Formula, System, Method, Remark, ⟨dNN⟩ around Bi [angstrom], Shortest distance from Bi to an atom in its first coordination shell [angstrom], Length of the longest bond between bismuth and its nearest neighbours [angstrom], Shift of Bi away from its nominal lattice site [angstrom], Average nearest-neighbor distance of the replaced atom in the undoped crystal [angstrom]
ZnO (space group P63mc) doped with 1.2×10²¹ cm⁻³ Bi (2.78% of the Zn sublattice), "periodic array of neutral dopants, at the undoped r2SCAN lattice, site symmetry 3m", r2SCAN meta-GGA, not checked against measurements, 2.213, 2.198, 2.257, 0.04, 1.973